[r²SCAN+rVV10] fcc Ag(111) grown on rhombohedral Ba3W2O9(11-23) (remark: this method failed a lab check: work of separation): work of separation = 0.463 J/m^2
[r²SCAN+rVV10] Fd-3m Bi2Ir2O7(110) on F-43m InAs(110) (remark: this method failed a lab check: work of separation): work of separation = 1.02 J/m^2
[r²SCAN+rVV10 with HSE06 band edges] tetragonal Ba2ZrO4(001)/cuprite Cu2O(110) heterojunction: valence band offset (Ba2ZrO4 relative to Cu2O) = -1.71 eV, conduction band offset (Ba2ZrO4 relative to Cu2O) = 0.945 eV
[r²SCAN+rVV10] orthorhombic NiGe(101) grown on anti-Ruddlesden-Popper Ca4P2O(001), lattice match 2 (remark: this method failed a lab check: work of separation): work of separation = 1.34 J/m^2